1. Pd5Pt in Cmmm: DFT-r2SCAN unscreened plasma frequency 6.31 eV, √⟨v_F²⟩ 3.93 ×10⁵ m/s, interconnect figure of merit ρλ 6.15 ×10⁻¹⁶ Ω m², plasma frequency along the direction where it is lowest 6.25 eV, maximum plasma frequency 6.41 eV, ρ0λ along the best axis 5.78 ×10⁻¹⁶ Ω m²
2. Ba2Pd4AgIn3 in P-4m2, no. 115: DFT-r2SCAN unscreened plasma frequency 4.13 eV, √⟨v_F²⟩ 5.67 ×10⁵ m/s, interconnect figure of merit ρλ 17.4 ×10⁻¹⁶ Ω m², plasma frequency along the direction where it is lowest 3.12 eV, maximum plasma frequency 4.56 eV, ρ0λ along the best axis 14.6 ×10⁻¹⁶ Ω m²
3. SrScPd2Al4 in Amm2, no. 38: DFT-r2SCAN unscreened plasma frequency 3.73 eV, √⟨v_F²⟩ 4.27 ×10⁵ m/s, interconnect figure of merit ρλ 16.6 ×10⁻¹⁶ Ω m², plasma frequency along the direction where it is lowest 3.31 eV, maximum plasma frequency 4.26 eV, ρ0λ along the best axis 13.7 ×10⁻¹⁶ Ω m²
4. Ru2MoSi in P4/mmm: DFT-r2SCAN unscreened plasma frequency 6.27 eV, √⟨v_F²⟩ 6.26 ×10⁵ m/s, interconnect figure of merit ρλ 8.42 ×10⁻¹⁶ Ω m², plasma frequency along the direction where it is lowest 4.05 eV, maximum plasma frequency 7.13 eV, ρ0λ along the best axis 6.58 ×10⁻¹⁶ Ω m²